CuHg2Se [R-3m, No. 166] was studied in r2SCAN+rVV10, from the optical spectrum, where its free-carrier plasma frequency ωp equals 4.39 eV.
Within r2SCAN, from the optical spectrum, CaGaN [P4/nmm] is found to have a free-carrier plasma frequency ωp of 4.22 eV.
Within r2SCAN+rVV10, from the optical spectrum, Nb6NiPd [Pm-3, No. 200] is found to have a free-carrier plasma frequency ωp of 3.11 eV.
Mg2PtCu [Fm-3m] (wavelength: 532, thickness: 10) was studied in PBEsol, from the optical spectrum, where its free-carrier plasma frequency ωp equals 7.61 eV.
Mg2Pd4GeSi [P4/mmm, No. 123] was studied in r2SCAN, from the optical spectrum, where its free-carrier plasma frequency ωp equals 6.96 eV.
AcBiTe [I4/mmm] was studied in r2SCAN, from the optical spectrum, where its free-carrier plasma frequency ωp equals 4.53 eV.
Within r2SCAN, from the optical spectrum, CaMg7Pd [P312, No. 149] is found to have a free-carrier plasma frequency ωp of 5.30 eV.
YSnTe2Se2 [P4/nmm, No. 129] was studied in r2SCAN+rVV10, from the optical spectrum, where its free-carrier plasma frequency ωp equals 5.18 eV.
Within r2SCAN, from the optical spectrum, LuCo3B2 [P6/mmm, No. 191] is found to have a free-carrier plasma frequency ωp of 3.51 eV.
Within r2SCAN, from the optical spectrum, RbAu [P63/mmc] is found to have a free-carrier plasma frequency ωp of 3.73 eV.
Within r2SCAN+rVV10, from the optical spectrum, Y2CI [P63/mmc] is found to have a free-carrier plasma frequency ωp of 2.96 eV.
Within r2SCAN+rVV10, from the optical spectrum, Li2Mg2Pt [R-3m, No. 166] is found to have a free-carrier plasma frequency ωp of 5.72 eV.